Computed values

gaseous BH(OH), name: hydrido(hydroxo)boron; CCSD(T)//ωB97X-D3(BJ) (remark: not checked against measurements); vertical ionisation energy (VIE): 8.35 eV; adiabatic ionisation potential (AIP): 6.95 eV; electron affinity (adiabatic): 0.13 eV; vertical detachment energy of the anion: 0.38 eV
reaction Ti(CH3)2Cp2(g) + 2 SiCl4(g) + 8 H2(g) → TiSi2(s) + 6 C2H4(g) + 8 HCl(g); optB88-vdW//rev-vdW-DF2 (remark: this method missed its lab check, putting depositions too far uphill); ΔE_elec of reaction: 7.44 eV; thermodynamic driving force as ΔG of reaction at 200 °C, each gas at 1 bar: 4.83 eV; thermodynamic driving force as ΔG of reaction at 300 °C, each gas at 1 bar: 4.19 eV; thermodynamic driving force as ΔG of reaction at 400 °C, each gas at 1 bar: 3.58 eV
Hf0.5Zr0.5O2 in the tetragonal P42/nmc structure with Y replacing 6.25% of the cations, charge-balanced by vacancies on 1.56% of the O sites, on a (001) polar-phase template at +3% epitaxial strain, in its own energetically favored orientation, one Hf15Zr15Y2O63 quasirandom configuration; PBEsol (remark: not checked against measurements; the tetragonal cell is distorted, and is tetragonal only on average); smallest pseudocubic lattice constant: 5.069 angstrom; pseudocubic lattice parameter bpc, with apc ≤ bpc ≤ cpc: 5.201 angstrom; maximum pseudocubic lattice parameter: 5.411 angstrom
V_O defect in amorphous InGaZnO4 generated with a cooling rate of 270 K/ps, simulation cell of 168 atoms, sample ID 3; r²SCAN (remark: a learned potential made the glass; not checked against measurements; corrected for the glass's own relaxation); long-range diffusion barrier relative to the most stable site, q = +2: 1.35 eV
borophosphosilicate glass with three B and two P to 14 Si (modelled as Si28B6P4O75), reaction B-O + H2O → B-OH + H-O of one molecule with one B-O bond, lowest found in a search over such bonds; r²SCAN on r²SCAN+rVV10 geometries (remark: barely checked against measurements; the glass is a bond-switching model; probably about 0.2 eV too low, to judge by coupled cluster on molecules); TS energy (relative to the isolated molecule and bare glass): 0.46 eV
a-HfO2 with a surface OH coverage of 6.7 per nm², HfI4 adsorbed on a full inhibitor layer of butanethiol (bound by BuSH + OH* → C4H9S* + H2O; 3.3 per nm²), 1.19 nm² periodic slab model; transition-state theory on optB88-vdW//r²SCAN+rVV10 (remark: not checked against measurements; one patch of a glass that a learned potential made; with estimated vibrations); Arrhenius activation energy of molecular desorption at 250 °C: 1.26 eV; log10 k_des (k_des in s⁻¹) for desorption of the intact molecule at 150 °C: 3.8; log10 k_des (k_des in s⁻¹) for desorption of the intact molecule at 250 °C: 6.7; log10 k_des (k_des in s⁻¹) for desorption of the intact molecule at 350 °C: 8.7
clean platinum (111) surface, reaction Ru(tmm)(CO)3 → C7H5O3Ru* + H* (by C-H scission; Ru(tmm)(CO)3 = tricarbonyl(trimethylenemethane)ruthenium) at a full inhibitor layer of butanethiol (bound by BuSH → C4H9S* + ½ H2; 5.4 per nm²), 1.67 nm² periodic slab model; r²SCAN+rVV10 (remark: not checked against measurements; a surface atom is drawn up, over an unknown barrier; from a constrained structure, not a true saddle); apparent barrier (transition state vs. separated reactants): 3.87 eV; transition-state energy relative to the adsorbed state: 4.30 eV; ΔETS = ETS(with inhibitor) − ETS(without inhibitor), best site on each surface: 6.90 eV
gas-phase oxidative addition Ir(acac)(cod) + HCl → IrH(acac)(cod)Cl, acac: acetylacetonate, cod: 1,5-cyclooctadiene; transition-state theory with Eckart tunneling on r²SCAN-D4//ωB97X-D3(BJ) (remark: the same calculation in ωB97M-V missed its lab check on rates; may be far slower at low pressure); log10 rate constant (cm3 molecule-1 s-1, 100 °C, high-P limit): -15.2; log10 rate constant (cm3 molecule-1 s-1, 200 °C, high-P limit): -14.8; log10 rate constant (cm3 molecule-1 s-1, 300 °C, high-P limit): -14.6; log10 rate constant (cm3 molecule-1 s-1, 400 °C, high-P limit): -14.4
amorphous In-Ga-Zn oxide (In:Ga:Zn = 3:1:2), O atom (bonded to 2 In, 1 Ga and 1 Zn at 1.84 to 2.41 Å), defect-free, quenched sample 4; LAK on r²SCAN geometries (remark: such values missed their lab check; a learned potential made the glass); ¹⁷O C_Q: 1.96 MHz
wurtzite-type GaN with magnesium substituted on 16.7% and zirconium on 16.7% of the cation sites, (0001) film, equibiaxial strain +2%, one SQS realization (Ga32Mg8Zr8N48), single polarization domain; LDA (remark: the same calculation in r2SCAN+rVV10 missed its lab check); effective piezoelectric coefficient d33,f of a clamped film along the film normal: 13.08 pm/V
Al0.75Sc0.25N (wurtzite), B content 8.33% of cation sites, stress-free, Al32Sc12B4N48 SQS supercell, one configuration; PBEsol (remark: the same calculation in HSE06 missed its lab check); calculated VBM–CBM gap (counting any defect levels): 2.2 eV
bare w-ZnO(10-10), Cl atom (bonded to 3 Zn of the surface) of the adsorbed product of the step MoO2Cl* → MoO2* + Cl* (earlier: MoO2Cl2 dissociates at its bond to Cl), 0.75 nm⁻² coverage; r²SCAN ΔSCF on r²SCAN+rVV10 geometries (remark: its lab check passed, but had no case like this; the product may have lower forms); Cl 2p3/2 BE (vs. E_vac of the adsorbate-free surface, one-point calibration to experiment): 204.47 eV
indium zinc oxide (amorphous, 1 In per 2 Zn), Zn atom (bonded to 4 O; 2.47 Å from the defect) at interstitial H (charge -1; as a hydroxyl; nearest metals Zn at 2.3 Å, Zn at 2.4 Å, Zn at 2.5 Å, In at 2.8 Å and Zn at 3.0 Å); r²SCAN (remark: such values missed their lab check; a learned potential made the glass; metals trap two of the electrons, and in HSE06 such forms are almost never as stable as charge +1); ⁶⁷Zn quadrupole coupling constant (C_Q): 38.7 MHz; asymmetry parameter of the nuclear quadrupole interaction: 0.28
cleavage of the bond between Al and one N(CH3)2 ligand in Al(N(CH3)2)2(Me-amd)* yielding Al(N(CH3)2)(Me-amd)* and N(CH3)2* on the Al/Co termination of CoAl(110), Me-amd: N,N'-dimethylacetamidinate; RPBE//rev-vdW-DF2 (remark: this method puts whole depositions too far uphill); reaction energy with each species adsorbed separately: -1.11 eV
single Ir adatom at an Sb-substituted B-type step of Ir(111), with every second edge atom replaced by Sb; transition-state theory on RPBE with r²SCAN+rVV10's prefactor (remark: the same calculation in r2SCAN+rVV10 missed its lab check on barriers; the adatom is metastable, as it's lower once it enters or rearranges the surface; the added element's arrangement is assumed; the prefactor is assumed, and may be tenfold off); step-down rate per path via exchange with a step-edge atom at 25 °C: 2200 s⁻¹; step-down rate per path via exchange with a step-edge atom at 100 °C: 140000 s⁻¹; step-down rate per path via exchange with a step-edge atom at 250 °C: 1.7e+07 s⁻¹; step-down rate per path via exchange with a step-edge atom at 400 °C: 2.3e+08 s⁻¹
bare TiN(100), reaction BuNH2 → C4H10N* + H* (by C-H scission, with the H going to the surface's N; BuNH2 = butylamine), 1.16 nm² cell; r²SCAN+rVV10; Bader atomic charge of the Ti atom taking part in the reaction, at the transition state: 1.86 e; Bader atomic charge of the N atom taking part in the reaction, at the transition state: -1.72 e; Bader atomic charge of the C atom taking part in the reaction, at the transition state: -0.31 e; Bader atomic charge of the H atom taking part in the reaction, at the transition state: 0.34 e
GaN in the NaCl (B1) structure containing 12.5% lithium and 12.5% niobium on the metal sites, stress-free, Ga36Li6Nb6N48 SQS supercell, one configuration; HSE06 on r²SCAN+rVV10 geometries (remark: this method missed its lab check); calculated VBM–CBM gap (counting any defect levels): 2.4 eV
Na3B20 (space group Cmmm, no. 65), r2SCAN cell and atomic positions, with b > a > c; LAK + Boltzmann transport with a constant mean free path (remark: not checked against measurements); Δρ⊥/ρ0 (orbital, averaged over three axes, Bλ = 100 T·nm): 1.8 %; Δρ⊥/ρ0 (orbital, averaged over three axes, Bλ = 1000 T·nm): 45 %; longitudinal orbital MR ratio [ρ(B) − ρ(0)]/ρ(0) at Bℓ = 100 T nm, three-axis mean: 0.43 %; longitudinal orbital MR ratio [ρ(B) − ρ(0)]/ρ(0) at Bℓ = 1000 T nm, three-axis mean: 8.4 %
clean tungsten (110) surface, reaction HfCp(NMe2)3 → C11H22HfN3* + H* (by C-H scission; HfCp(NMe2)3 = (cyclopentadienyl)tris(dimethylamido)hafnium), 1.13 nm² periodic slab model; RPBE//r²SCAN+rVV10 (remark: r2SCAN+rVV10 missed its lab check on barriers; crowded by its periodic images; the adsorbed molecule has a nearly broken bond); transition-state energy relative to the adsorbed state: 0.85 eV
a Si dangling bond (backed by three Si) near the interface of HfSiO4 on Si(001), 0.6 Å into the Si from interface 2, the lower (001) face of Si against HfSiO4; TASK (remark: one site in one model; shallow levels aren't counted); equilibrium trap charge state with EF at Ev of Si: 0.00 e; defect charge state with the Fermi level at the Si conduction band edge: -1 e
CCHCH(C)O adsorbed on the Ru (0001) facet; optB88-vdW//rev-vdW-DF2 (remark: the same calculation in rev-vdW-DF2 missed its lab check); E_form (ref. CH4(g), H2O(g), H2(g)): 4.62 eV
intralayer interstitial Mo in free-standing monolayer MoTe2 (2H phase); r²SCAN+rVV10 (remark: such values missed their lab check); E(0/1-) - E_VBM: 1.10 eV; E_CBM - E(0/1-): 0.07 eV; (0/-1) transition level referenced to vacuum: -3.97 eV; E(1-/2-) - E_VBM: 1.64 eV; E_CBM - E(1-/2-): -0.46 eV; (-1/-2) transition level referenced to vacuum: -3.44 eV
dissociative electron capture by gaseous SnCl2I2 to give SnCl2I + I⁻; r²SCAN-D4//ωB97X-D3(BJ) (remark: not checked against measurements); reaction threshold energy from thermochemistry at 0 K: -0.74 eV
cubic GaAs, nitrogen at an interstitial site (N_i), charge state -1; r²SCAN; Bader partial charge q on one arsenic atom lying 3.9 Å from the defect center: -0.67 e; Bader partial charge q on one arsenic atom lying 4.0 Å from the defect center: -0.61 e; average partial charge from Bader analysis of 2 arsenic atoms 4.1 Å away from the defect center: -0.66 e; average partial charge from Bader analysis of 2 arsenic atoms 5.0 Å away from the defect center: -0.67 e